Simulation summary

When few-layer WS2 (N = 3) with an AbA-BcB-CaC stacking pattern (anions in capital letters, lowest plane first, gate-doped equally from both sides, carrier distribution at 300 K, atoms not allowed to move, steps give the vacuum over the slab relative to that under it, both extrapolated to the plane equidistant from the topmost and bottommost atoms) is calculated with rev-vdW-DF2 with spin-orbit coupling (remark: the same calculation in r2SCAN+rVV10 missed its lab check), the potential step at a p-type carrier density of 3×10¹³ cm⁻² is -62.6 mV, the potential step at a p-type carrier density of 1×10¹³ cm⁻² is -99.2 mV, the potential step at a p-type carrier density of 0.3×10¹³ cm⁻² is -114.5 mV, the potential step at charge neutrality is -121.5 mV, the electrostatic potential jump at a sheet electron density of 0.3×10¹³ cm⁻² is -106.4 mV and the electrostatic potential jump at a sheet electron density of 1×10¹³ cm⁻² is -76.9 mV.

When an In atom (with a share of the trapped electrons; neighbours O at 2.08, 2.23, 2.24 and 2.28 Å; nearest metal In at 2.78 Å; 2.01 Å from the defect) at an O vacancy holding one H (charge -1; as H on metal; the missing O was bonded to 3 In and 1 Zn; nearest metals In at 2.0 Å, In at 2.1 Å, Zn at 2.3 Å, In at 2.5 Å and Zn at 3.3 Å) in amorphous 2:1:1 indium-gallium-zinc oxide is calculated with r2SCAN (remark: not checked against measurements; a learned potential made the glass; it may ionize in a larger cell; metals trap two of the electrons, and in HSE06 such forms are almost never as stable as charge +1; includes a lasting rearrangement of the glass; without the cell's charged background, about 0.2 eV higher per unit of positive charge; with the core hole its sign may differ), the ΔE_B(In 1s, initial state) with respect to the pristine-film In average is 0.10 eV and the defect-induced initial-state shift in the In 1s binding energy of the same atom is -0.17 eV.

We ran r2SCAN+rVV10 on an inhibitor layer of bis(dimethylamino)dimethylsilane (bound by SiMe2(NMe2)2 + H* → SiC4H12N* + C2H7N) on OH- and NH-terminated β-Si3N4(0001) (6.0 OH/nm², 6.0 NH/nm²) (inhibitor coverage 0.7 nm⁻² (molecules), 1.50 nm² cell) (remark: one edge is a state of the slab's back; the slab has a lower form) and found that its highest occupied Kohn-Sham eigenvalue of the slab, measured from the vacuum level is -5.87 eV and its slab CBM vs. vacuum is -1.19 eV.

We ran harmonic transition-state theory on optB88-vdW//rev-vdW-DF2 on the reaction SiN(C(CH3)(NCH(CH3)2))(CH(CH3)2)* → iPr-amd* + Si* on Si-terminated CoSi2(111) (iPr-amd: N,N'-diisopropylacetamidinate) (remark: the same calculation in rev-vdW-DF2 missed its lab check on barriers; a much lower path may exist) and found that its log₁₀ of the forward rate constant k_f (s⁻¹) at 200 °C is -2.2, its log₁₀ of the forward rate constant k_f (s⁻¹) at 300 °C is 0.5, its log₁₀ of the forward rate constant k_f (s⁻¹) at 400 °C is 2.3 and its log10 of the reverse rate constant in s⁻¹ at 300 °C, per site at unit coverages is 5.2.